Task: estimate the ωB97X-D3(BJ) result for the transition state for the gas-phase silylation reaction ScBr3 + Si2Cl6 → Sc(SiCl3)Br2 + SiBrCl3 (on the singlet surface).
Answer: Si-Br distance (forming bond) 2.23 Å and Si-Br Mayer bond order (forming bond) 1.06

Q: What does DFT-PBEsol give for the band of the O-H stretch of hydrogen-bonded OH bonded to two Hf (3 modes per cell) at the reacting site before the step N-H* + HfCl4 → N-HfCl3* + HCl on aminated monoclinic HfO2(001) with 3.8 bridging NH2 and 3.8 bridging OH per nm² (1.1 nm² surface cell)?
A: The mean length of the stretching bonds is 1.020 Å.

Q: What does r2SCAN+rVV10 give for a substrate-free Hf0.5Zr0.5O2 film with a thickness of 6 cation layers, cut parallel to the (001) plane of the polar Pca21 crystal (c-axis polar, Hf and Zr planes alternating, (1×2) cell, 2 OH⁻ adsorbed at the positive polar face and 2 H⁺ at the negative polar face, 2 Sm substituted for Hf and 1 O vacancy in each 53 Å² cell, dopants in the first cation layer of the negative polar face) (remark: not checked against measurements; includes a lasting rearrangement of the host)?
A: The solution energy (taking up bixbyite Sm2O3 and giving off monoclinic HfO2) is -0.538 eV per Sm.

Task: estimate the rev-vdW-DF2 result for hydrogen transfer to the surface (N(CH3)2* → CH3NCH2* + H*) on θ-CuAl2(001) with Al termination and an initial O adatom density of 13.7 nm⁻² (supercell area of 1.46 nm²) (remark: this method missed its lab check on clean surfaces' barriers; the layer has a lower arrangement that the search missed; the barrier may be too high, as the path starts above the reactants' lowest state; the surface itself rearranges; counts from the reactant's rearranged layer; the top may be too high, as its layer is in a higher form than the reactant's; may include a further rebuilding of the surface).
Answer: energy of the transition state less that on the clean surface, both relative to the gas 0.06 eV

Q: What does hybrid DFT (HSE06) give for a H_i-H_i pair in theta-alumina [C2/m] (charge +1, spin 1/2, about C1 symmetry, nucleus: O with 1 H at 1.55 Å and 3 Al at 1.78 to 1.93 Å, 1.55 Å from the atom with the most spin) (remark: this charge is never the stable one)?
A: The isotropic ¹⁷O hyperfine coupling a is -129 MHz, the axial ¹⁷O hyperfine coupling b (A∥ = a + 2b) is -29.8 MHz, the quadrupole coupling eQVzz/h of ¹⁷O is -0.80 MHz, the field-gradient asymmetry η is 0.28, the net spin on the atom (in its Voronoi cell) is 0.179 electrons and the net s spin on the atom (in its PAW sphere) is 0.015 electrons.

Q: What does optB86b-vdW give for a parallel bilayer of MgBr2 in AbC CaB stacking (stacking listed bottom to top, anions in uppercase) (remark: not checked against measurements; sensitive to the choice of valence shells)?
A: The energy relative to AbC AbC stacking is 56.53 meV per unit cell and the interlayer spacing between the facing atomic planes is 3.811 Å.

Q: What does DFT (r2SCAN) give for phosphorus diffusing interstitially in orthorhombic nickel monosilicide [Pnma] (resting state: P_Si + kicked-out Si, values at the highest TS for 3D diffusion, P coordination: 4 Si + 5 Ni, off-lattice host Si)?
A: The Bader charge of P is -1.32 e and the Bader volume of P is 14.6 Å³.

Q: What does DFT-PBEsol give for the band of the bend of OH bonded to Si (mixed with the Si-O stretch of OH bonded to Si; motion of the slab's own bonds; the lower in wavenumber of 2 such; 4 modes per cell) at the reacting site after the step O-H* + HfCp2Cl2 → O-Hf(C5H5)2Cl* + HCl on α-cristobalite SiO2(101) with 4.9 single silanols per nm² (1.6 nm² cell) (remark: such values missed their lab check in r2SCAN+rVV10; the product may have lower forms)?
A: The harmonic wavenumber (intensity-weighted mean) is 873 cm-1.

Task: estimate the DFT (r2SCAN) result for Mo3Al [Pm-3n] (Cr3Si-type structure, in shear on (001) along [110], other stresses relaxed).
Answer: strain normal to the plane (at 21% shear strain) 1.4 %, strain normal to the plane (at 24.5% shear strain) 1.8 %, strain normal to the plane (at 28% shear strain) 2.3 %, strain normal to the plane (at 31.5% shear strain) 2.7 %, strain normal to the plane (at 35% shear strain) 3.1 % and strain normal to the plane (at 38.5% shear strain) 4.1 %

Task: estimate the DFT-PBEsol result for Al_Si substitutional defect at the coincidence-site interface of tetragonal-phase MoSi2(110) and Ta-terminated WC-structured TaN(0001) (solute coverage 1 atom per 0.71 nm², 4:9 coincidence cell, 0.1° rotation, TaN strained 2.8% and 2.5%) (remark: the same calculation in r2SCAN missed its lab check; an idealized interface, with no sites tried inside the TaN; the conductor would break within itself first).
Answer: Rice-Wang change in the work of separation per solute atom (negative if embrittling) (solute on the TaN fracture surface) 1.11 eV

Q: What does HSE06-D3(BJ)//r2SCAN+rVV10 give for the reaction GaI2* + F* → GaFI2(g) at the added Ga atom (originally bonded to 6 F) on GaF3(01-12) with an extra GaF3 formula unit (2.01 nm² supercell) (remark: not checked against measurements)?
A: The desorption energy of the etch product is 2.32 eV.

Q: What does optB88-vdW on rev-vdW-DF2 geometries give for an ordered monolayer of the amine C8H19N (R-NH2 → RNH2*, R = octyl) on bare Re(0001) (remark: this kind of calculation missed its lab check)?
A: The packing density with the lowest energy per molecule (out of 3.81, 4.36 and 5.08) is 3.81 molecules/nm².